Calculated properties

We ran DD-RSH-CAM on rhombohedral CdNa4As2 (R-3m, no. 166) (+2.4% (0001) biaxial strain) and found that its calculated E_gap is 1.35 eV.

When orthorhombic SnAg2Pd3 (Cmmm, no. 65) is calculated with DFT (r2SCAN), the mean atomic volume is 16.5 Å³/atom.

When ThSi2-type YSi2 is calculated with PET-MAD-S 1.6 (machine-learned potential), the Voigt–Reuss–Hill shear modulus is 24.46 GPa, the Young's modulus E in the Hill approximation is 66.86 GPa, the second-order elastic constant C11 is 120.0 GPa, the second-order elastic constant C12 is 66.12 GPa, the second-order elastic constant C13 is 74.46 GPa and the second-order elastic constant C33 is 90.34 GPa.

When C11H20As2O3 (P1) is calculated with HSE06+D3(BJ), the calculated smallest direct gap is 4.201 eV.